DFT results

According to DD-r²SCAN, V_Al in sapphire (Al2O3) (most favourable atomic arrangement for each defect charge) (remark: not checked against measurements) has a relaxation volume (charge -2, Fermi level at the valence band top) of 5.1 Å³ and a relaxation volume (charge -2, Fermi level at the conduction band bottom) of -11.0 Å³.
At the HSE06 level, P on N's site next to interstitial N in wurtzite GaN in P63mc (in its lowest form at each charge) (remark: not checked against measurements) shows a relaxation volume (charge 0) of 21.8 Å³, a slope of the formation energy with tensile biaxial strain in the (001) plane (charge 0) of -429 meV/%, a slope of the formation energy with tensile strain under uniaxial stress along [100] (charge 0, minimum over orientations) of -180 meV/% and a slope of the formation energy with tensile strain under uniaxial stress along [100] (charge 0, maximum over orientations) of -76 meV/%.
According to r²SCAN, Hf on In's site next to interstitial O in InGaZnO4 in P2/m (with its cations ordered, in its lowest form at each charge) (remark: not checked against measurements) has a relaxation volume (charge +1, Fermi level at the valence band top) of 10.1 Å³, a relaxation volume (charge +1, Fermi level at the conduction band bottom) of 13.3 Å³, a slope of the formation energy with tensile biaxial strain in the (001) plane (charge +1, Fermi level at the valence band top) of -3 meV/% and a slope of the formation energy with tensile strain under uniaxial stress along [100] (charge +1, Fermi level at the valence band top) of -45 meV/%.
According to DD-r²SCAN, C on Ge's site next to interstitial H in diamond-cubic Ge in Fd-3m (in its lowest form at each charge) has a relaxation volume (charge -1, Fermi level at the valence band top) of -14.7 Å³, a relaxation volume (charge -1, Fermi level at the conduction band bottom) of -22.5 Å³, a slope of the formation energy with tensile biaxial strain in the (001) plane (charge -1, Fermi level at the valence band top) of 88 meV/%, a slope of the formation energy with tensile strain under uniaxial stress along [110] (charge -1, Fermi level at the valence band top, minimum over orientations) of -9 meV/% and a slope of the formation energy with tensile strain under uniaxial stress along [110] (charge -1, Fermi level at the valence band top, maximum over orientations) of 96 meV/%.
At the HSE06 level, B on Si's site next to Ga on Si's site in diamond cubic Si in Fd-3m (in its lowest form at each charge) (remark: the spin is unsure) shows a relaxation volume (charge 0) of -6.6 Å³, a slope of the formation energy with tensile biaxial strain in the (001) plane (charge 0) of 51 meV/%, a slope of the formation energy with tensile strain under uniaxial stress along [110] (charge 0, minimum over orientations) of 8 meV/% and a slope of the formation energy with tensile strain under uniaxial stress along [110] (charge 0, maximum over orientations) of 39 meV/%.
According to RPBE, Ti on Ni's site in Ni in Fm-3m (remark: this method missed its lab check) has a relaxation volume of 3.7 Å³, a slope of the formation energy with tensile biaxial strain in the (111) plane of -59 meV/% and a slope of the formation energy with tensile strain under uniaxial stress along [100] of -12 meV/%.
At the r²SCAN level, P on C's site next to interstitial H in 4H-SiC in P63mc (in its lowest form at each charge) (remark: not checked against measurements) shows a relaxation volume (charge 0) of 14.4 Å³, a slope of the formation energy with tensile biaxial strain in the (001) plane (charge 0) of -352 meV/%, a slope of the formation energy with tensile strain under uniaxial stress along [100] (charge 0, minimum over orientations) of -143 meV/% and a slope of the formation energy with tensile strain under uniaxial stress along [100] (charge 0, maximum over orientations) of -140 meV/%.
According to HSE06, Cr_i in alpha-quartz SiO2 (at the global minimum of its migration energy profile) (remark: a rival form or path lies close; not checked against measurements) has a relaxation volume (charge 0) of 27.5 Å³.
At the HSE06 level, the N_O–N_O pair in cassiterite (SnO2) (most favourable atomic arrangement for each defect charge) (remark: not checked against measurements) shows a relaxation volume (charge +2, Fermi level at the valence band top) of 6.1 Å³ and a relaxation volume (charge +2, Fermi level at the conduction band bottom) of 23.7 Å³.
According to DD-r²SCAN, Al on Hf's site next to N on O's site in HfO2 in Pca21 (in its lowest form at each charge) (remark: not checked against measurements) has a relaxation volume (charge +1, Fermi level at the valence band top) of 1.2 Å³ and a relaxation volume (charge +1, Fermi level at the conduction band bottom) of 3.1 Å³.
At the r²SCAN level, Mn_Zr in monoclinic ZrO2 in P21/c, #14 (most favourable atomic arrangement for each defect charge) (remark: not checked against measurements) shows a relaxation volume (charge -1, Fermi level at the valence band top) of 0.0 Å³ and a relaxation volume (charge -1, Fermi level at the conduction band bottom) of -0.1 Å³.
At the HSE06 level, a vacancy of C next to interstitial H in C in Fd-3m (in its lowest form at each charge) shows a relaxation volume (charge +1, Fermi level at the valence band top) of 2.2 Å³, a relaxation volume (charge +1, Fermi level at the conduction band bottom) of 3.1 Å³, a slope of the formation energy with tensile biaxial strain in the (001) plane (charge +1, Fermi level at the valence band top, minimum over orientations) of -117 meV/%, a slope of the formation energy with tensile biaxial strain in the (001) plane (charge +1, Fermi level at the valence band top, maximum over orientations) of -114 meV/%, a slope of the formation energy with tensile strain under uniaxial stress along [110] (charge +1, Fermi level at the valence band top, minimum over orientations) of -111 meV/% and a slope of the formation energy with tensile strain under uniaxial stress along [110] (charge +1, Fermi level at the valence band top, maximum over orientations) of -5 meV/%.